According to LAK, MgBeSi2P4 in I-4 has a calculated min. direct gap of 2.00 eV. At the DFT-HSE06 level, Ba3Hf3O6(BO3)2 in P-62m shows a calculated min. direct gap of 5.46 eV. At the DFT-HSE06 level, SnZnCs2Se4 in C2/c shows a calculated min. direct gap of 1.90 eV. According to DFT-HSE06, ordered Ga0.5Al0.5Se0.5S0.5 in P6_3mc has a calculated min. direct gap of 2.95 eV and a calculated SOC-corrected band gap of 2.13 eV. According to DFT-HSE06, normal spinel Mg2SnO4 in Fd-3m has a calculated min. direct gap of 3.77 eV and a calculated SOC-corrected band gap of 3.76 eV. At the DFT-HSE06 level, Ca2OsO6 in P42/mnm shows a calculated min. direct gap of 2.02 eV. According to DFT-HSE06, Ba2GeN2 in P4_2/mbc has a calculated min. direct gap of 0.31 eV and a calculated SOC-corrected band gap of 0.28 eV. According to DFT-HSE06, SnThLiP3 in P-3m1 has a calculated min. direct gap of 0.89 eV and a calculated SOC-corrected band gap of 0.83 eV.